Simulation summary

We ran GGA-PBEsol on Sn4TiO6 (space group P-42_1c) and found that its theoretical energy gap is 1.01 eV.

We ran r²SCAN on WCa3O6 (space group Ia-3) and found that its magnetic moment is 0.00 μB per atom.

When ZnBe2Pt2 (space group P4/mbm) is calculated with revTPSS, the density ρ is 13.28 g/cm^3 and the N(E_F) is 0.23 per eV per atom.

When K7In7Al2S16 (space group P1) is calculated with HSE, the theoretical energy gap is 2.60 eV.